Calculated properties

With HSE06+D3(BJ), we obtain for triclinic C₃H₆Cl₆Si₃ in P1̄ (under 2 GPa pressure) a theoretical minimum direct band gap of 6.636 eV and a directional harmonic mean hole mass ⟨1/mh*⟩⁻¹ of 2.673 m₀.
With HSE06+D3(BJ), we obtain for trigonal TiW₂S₈ in P3̄m1 (lattice parameters set to HfW₂S₈ values) a theoretical minimum direct band gap of 0.835 eV.
With HSE, we obtain for rhombohedral Sc₃Ga₂Al₂N₇ in R3m (lattice parameters set to Sc₃In₂Al₂N₇ values) a theoretical minimum direct band gap of 2.475 eV.
With HSE, we obtain for orthorhombic aluminum orthoniobate (AlNbO₄) in P2₁2₁2 (+1% isotropic strain within the (100) plane) a theoretical minimum direct band gap of 4.107 eV.
With r2SCAN+SOC, we obtain for rhombohedral InGaAl₅Sb₇ in R3m a theoretical minimum direct band gap of 0.432 eV.
With HSE06+D3(BJ), we obtain for 1T-titanium disulphide (uniaxial strain ∥ [0001]: +2%, transverse dimensions constant) a theoretical minimum direct band gap of 1.155 eV.
Calculations on monoclinic Sr₂HfPtO₆ in C2/m (under 10 GPa pressure) with HSE yield a theoretical minimum direct band gap of 3.802 eV.
With r2SCAN+D3(BJ), we obtain for BiOF in R-3m a theoretical minimum direct band gap of 3.633 eV. Experimentally, BiOF (P4/nmm) has a band gap of 3.6 eV (direct).